First-principles data

Rb2PdPtO4 (space group Amm2, no. 38), -2.4% biaxial strain in the (100) plane by PBEsol -> density of states within about 0.2 eV of the Fermi energy 0.742 states/eV per atom, strain energy 5.589 meV atom⁻¹, mean biaxial stress (tension positive) -1.567 GPa
Ba$_2$Ir$_3$O$_8$ (space group C2/m), under biaxial strain of +2.4% in the (001) plane, other dimensions fixed by r2SCAN (remark: doubtful: the average over energy may be far from the value at the Fermi level itself, and can even change the other way) -> density of states within about 0.4 eV of the Fermi energy 0.454 states/eV per atom
Na$_2$NiCuAs$_2$ (space group P$\bar{6}$m2) by r2SCAN -> volume 20 Å3/atom
Hf$_2$Rh$_2$Zn (space group Immm) by r2SCAN -> refractive index at 193 nm 1.729, extinction coefficient at 193 nm 2.366
Ca$_2$AgBiSe$_4$ (space group P2/m) by r2SCAN -> formation energy per atom -1.2 eV per atom
D019 Fe3Ga (space group P63/mmc), spins parallel by PBEsol -> magnetic moment 1.6 μB/atom
ZrS2O6 (space group P-3m1) by rev-vdW-DF2 -> calculated band gap 3.7 eV
TaAl$_2$ (space group Fddd) by AM05 (remark: doubtful: it includes the strain energy of another functional's geometry) -> ΔE relative to P6422 -23.84 meV atom⁻¹
TiSn$_2$PtTe$_8$ (space group Cm) by LDA (remark: doubtful: it includes the strain energy of another functional's geometry) -> formation energy per atom -0.3 eV per atom
CuAu-I-type PtMn, under biaxial strain of +2% in the (100) plane by HSE06 -> magnetic moment 0.0 μB/atom
Cu$_4$Ag$_3$In$_3$Sn$_2$ (space group R3m) by PET-OMat-S (machine-learned potential) -> G$_{VRH}$ 13.49 GPa, Young's modulus (Voigt–Reuss–Hill average) 37.84 GPa, elastic tensor component C$_{11}$ 96.22 GPa, elastic tensor component C$_{12}$ 51.93 GPa, elastic tensor component C$_{13}$ 50.97 GPa, elastic tensor component C$_{33}$ 85.63 GPa
Ba2HfNbO6 (space group Fm-3m, no. 225), +2% biaxial strain in the (111) plane by PBEsol -> volume 14 Å3/atom
18R-SnSe$_2$ (space group R$\bar{3}$m) by HSE06+D3(BJ) -> calculated E$_g$^dir 1.573 eV; vs lab value: SnSe2 (CdI2 type, P-3m1): smallest direct gap 1.97 eV (single crystal, 77 K, allowed direct transitions, optical absorption edge)
Na$_{12}$Li$_2$Mn$_2$O$_9$ (space group P$\bar{3}$) by PBE+U -> calculated band gap on the k-point mesh, which may exceed the true gap (0 if below 0.1 eV) 1.03 eV
B2 NiMn (space group Pm$\bar{3}$m), under biaxial strain of +1% in the (001) plane by PBEsol -> local orbital moment on the most magnetic species 0.010 μB, strain energy -0.515 meV atom⁻¹, mean biaxial stress (tension positive) 0.258 GPa
y-Y$_2$Si$_2$O$_7$, under biaxial strain of +0.5% in the (010) plane by r2SCAN -> CBM effective mass 0.49 m_e